DFT results

crystal, space group, case, functional, remark, principal ¹⁷O hyperfine value (smallest in size) [MHz], principal ¹⁷O hyperfine value (middle in size) [MHz], principal ¹⁷O hyperfine value (largest in size) [MHz], core-polarization part of the isotropic ¹⁷O hyperfine coupling [MHz]
alpha-Al2O3, R-3c, "Si on Al's site next to a vacancy of O, charge -2, spin 1/2, about C1 symmetry, nucleus: O with 4 Al at 1.85 to 1.97 Å, 2.96 Å from the atom with the most spin", DFT-HSE06, -, -30.2, -30.3, -39.7, 1.88
α-quartz SiO2, P3221, "As on Si's site next to N on O's site, charge -1, spin 1/2, about C1 symmetry, nucleus: O with 2 Si at 1.60 to 1.61 Å, 4.4 Å from the atom with the most spin", DFT-HSE06, this charge is never the stable one, -7.67, -7.83, -10.6, 0.50